Formula; Symmetry; System; Method; Remark; Result
lithium copper selenide LiCuSe; #194; -; vdW-DF3-opt2; -; elastic Debye temperature 224.4 K
ordered Hf0.25Zr0.25Ti0.5Se2; -; 2D slab, +0.5% in-plane uniaxial strain perpendicular to the shortest lattice vector; LDA; -; work function 5.57 eV
Co3Ga2 intermetallic; #123; -; MACE-MPA-0 (machine-learned potential); -; bulk modulus 182 GPa
KLaAs; Imm2; -; PET-OMat-S (machine-learned potential); -; lowest optical phonon at the zone centre (negative if imaginary) -29.43 cm⁻¹
hafnium zirconium silver antimonide Hf3Zr3AgSb2; #189; -; r2SCAN; -; density of states within about 0.2 eV of the Fermi level 0.608 states/eV per atom
Pt5NiZn4; P4/mmm; -; BEEF-vdW; -; volume 14.7 Å³ per atom
silver aluminum sulfide Ag3AlS4; #7; -; PET-OMat-S (machine-learned potential); -; bulk modulus 57 GPa
HfZrSn2S8; C2/m; +1.2% biaxial strain in the (001) plane; SevenNet-l3i5 (machine-learned potential); -; volume 24.7 Å³ per atom
thulium manganese germanide TmMn2Ge2; #139; -; SCAN+rVV10; doubtful: it includes the strain energy of another functional's geometry; formation energy -0.53 eV per atom
InGa3BP5; R3m; -2.25% biaxial strain in the (11-20) plane; GFN1-xTB (tight binding); -; "energy relative to the unstrained cell 9.936 meV/atom; mean in-plane stress, positive in tension -3.457 GPa"
RbFeGaF6; P312; +2.4% shear strain between [0001] and [1-100]; PBE0; doubtful: the cells may differ in a second way, such as a distortion that only some of them made, so their differences needn't come from the stated change; computed band gap 4.35 eV
niobium cobalt nickel silicide Nb3CoNi2Si3; #156; -; r2SCAN; -; density of states within about 0.2 eV of the Fermi level 0.453 states/eV per atom